Computed values

1. magnesium thioaluminate (P4̄2m): MACE-MPA-0 (machine-learned potential) (remark: without LO-TO splitting) highest Γ-point phonon frequency 451 cm-1
2. LiAgGa₂Te₄ (I4̄): DFT (PBEsol) (remark: without LO-TO splitting) highest Γ-point phonon frequency 328 cm-1
3. InCl₂Br (C2/m), +4.5% shear strain between [010] and [001]: rVV10 (remark: without LO-TO splitting) highest Γ-point phonon frequency 264 cm-1
4. LuBiO₄ (C2/c): SevenNet-l3i5 (machine-learned potential) (remark: without LO-TO splitting) highest Γ-point phonon frequency 604 cm-1
5. GeNH₆F (R3m): r2SCAN+D3(BJ) (remark: without LO-TO splitting) highest Γ-point phonon frequency 2987 cm-1
6. TaWCu₂ (Pm): HSE03 (remark: without LO-TO splitting) highest Γ-point phonon frequency 253 cm-1
7. cubic Laves phase TaCr₂, +1.5% biaxial strain in the (111) plane: DFT (PBEsol) (remark: without LO-TO splitting) highest Γ-point phonon frequency 410 cm-1
8. Ga₂Se₂Te (R3̄m), +1% biaxial strain in the (0001) plane: DFT (LDA) (remark: without LO-TO splitting) highest Γ-point phonon frequency 223 cm-1
9. hexagonal close-packed titanium, +4.5% shear strain between [11-20] and [1-100]: GFN1-xTB (tight binding) (remark: without LO-TO splitting) highest Γ-point phonon frequency 302 cm-1
10. Mg3Cd2ZnTe6 (P3m1): DFT (PBEsol) (remark: without LO-TO splitting) highest Γ-point phonon frequency 276 cm-1
11. Sr2RuGa (R3m), -0.75% biaxial strain in the (0001) plane: DFT (PBEsol) (remark: without LO-TO splitting) highest Γ-point phonon frequency 260 cm-1
12. MgHgO2 (Pmmn): PET-OMAD-S (machine-learned potential) (remark: without LO-TO splitting) highest Γ-point phonon frequency 571 cm-1